formula  symmetry  method  R(450 nm) [%]  R(550 nm) [%]  R(633 nm) [%]  R(650 nm) [%]
CaRh2In intermetallic  #225  DFT (r2SCAN)  48  54  52  50
niobium(III) nitride  #189  DFT (r2SCAN)  42  45  43  42
Rh4ZnSi2  P4/mmm  DFT (r2SCAN)  47  49  52  53
CaRh2Zn9  I41/amd  DFT (r2SCAN)  59  60  63  64
hafnium zinc carbide Hf2ZnC  #166  DFT (r2SCAN)  43  40  48  51
Ca2Ga2Al  C2/m  DFT (r2SCAN)  57  54  54  55
pyrite-type rhodium(IV) oxide  -  DFT (r2SCAN)  29  27  27  27
LaMg4Rh  Pmma  DFT (r2SCAN)  54  58  64  65
iridium copper boride Ir4CuB3  #47  DFT (r2SCAN)  47  46  46  46
samarium palladium germanide SmPd2Ge  #62  DFT (r2SCAN)  45  55  55  54
WCoPt2 intermetallic  #139  DFT (r2SCAN)  60  57  57  57
Ti3NbIr2 intermetallic  #65  DFT (r2SCAN)  56  65  67  67